DFT-PBEsol gives monoclinic Sc₄SbTe₃S (#8) a formation energy of -1.3 eV/atom.
DFT (LDA) predicts that tetragonal ZrCu₆Al (#123) (remark: doubtful: it includes the strain energy of another functional's geometry) has a formation energy of 0.0 eV/atom.